- Al2 P4 Si1 Zn1 (space group Pmn21): r2SCAN+rVV10 density 2.87 g/cm³, energy above competing phases 12 meV/atom, cohesive energy 4.07 eV/atom
- Cu2Th5As2O8 (space group I4/mmm): r2SCAN density 9.82 g/cm³, energy above competing phases 1 meV/atom, cohesive energy 7.09 eV/atom
- MoTcRh2 (space group I-4m2): PBEsol density 11.84 g/cm³, states at Fermi level 1.01 per eV per atom
- Al1 Cu1 Mg1 (space group Pnma): LDA density 4.12 g/cm³, states at Fermi level 0.33 per eV per atom